β-Si$_3$N$_4$, complex formed by a substitutional oxygen impurity at the nitrogen site and an oxygen interstitial defect (O$_\text{N}$–O$_\text{i}$), charge state -1, at the N site with 3 Si neighbors at 1.73 Å by r²SCAN (remark: such values missed their lab check) => initial-state shift in N 1s core-electron binding energy (ΔCEBE) from its perfect-crystal value, for a single atom 1.6 Å from the defect center -0.50 eV, average change in nitrogen 1s binding energy from its perfect-crystal value for 2 atoms 1.7 Å from the defect center (initial-state approximation) -0.66 eV, initial-state shift in N 1s core-electron binding energy (ΔCEBE) from its perfect-crystal value, for a single atom 3.1 Å from the defect center -0.78 eV, average initial-state N 1s core-level shift (CLS, binding-energy scale) from pristine bulk for 2 atoms in the shell 4.6 Å from the defect center, lower in value of the shell's 2 environments -0.69 eV, initial-state ΔE$_B$(N 1s) w.r.t. perfect crystal (one atom at r = 4.6 Å from defect center, higher-valued of 2 site types at this r) -0.54 eV, average change in nitrogen 1s binding energy from its perfect-crystal value for 2 atoms 4.7 Å from the defect center (initial-state approximation) -0.36 eV